Simulation summary

With r2SCAN+rVV10, we obtain for the etch step (*O)(*Si)(*SiH)SiH + HCl(g) → (*Si)(*SiH)SiHCl + *OH (HCl breaking the Si-O back bond; O inserted in one of its back bonds) on Si(100)-2×1 with the dangling bond of every dimer atom saturated by one H (in-plane cell area of 1.18 nm²) a product Si-Cl bond length (new bond) of 2.11 Å and a product O-H bond length (new bond) of 0.97 Å.